Computed values

hcp Ti(0001) / RuAl(110) (CsCl type) junction, sequence from the lowest layer up, 10:6 near-coincidence of surface cells, strains within 0.8%, 19° rotation between one crystal's close-packed rows and the next's / r²SCAN (remark: this method missed its lab check; an idealized interface) / work of adhesion (between the lower Ti and the upper RuAl) 4.54 J/m²
the rock-salt TiC(001) / bcc W(110) junction, listed from the bottom up, matched at 5:7 surface cells, strained by up to 1.8%, each crystal's close-packed rows turned from the last one's by 9° / GGA-PBEsol (remark: the same calculation in r2SCAN missed its lab check; an idealized interface) / work of adhesion (between the lower TiC and the upper W) 4.01 J/m²
bcc Mo(110) / Mo-terminated A15 Mo3Si(001) junction, sequence from the lowest layer up, 20:6 near-coincidence of surface cells, strains within 2%, 10° rotation between one crystal's close-packed rows and the next's / RPBE (remark: the same calculation in r2SCAN missed its lab check; an idealized interface) / work of adhesion (between the lower Mo and the upper Mo3Si) 4.12 J/m²
bcc W(110) / C2/m CuAl(010) junction, sequence from the lowest layer up, 19:2 near-coincidence of surface cells, strains within 0.4%, 2° rotation between one crystal's close-packed rows and the next's / GGA-PBEsol (remark: the same calculation in r2SCAN missed its lab check; an idealized interface) / work of adhesion (between the lower W and the upper CuAl) 3.93 J/m²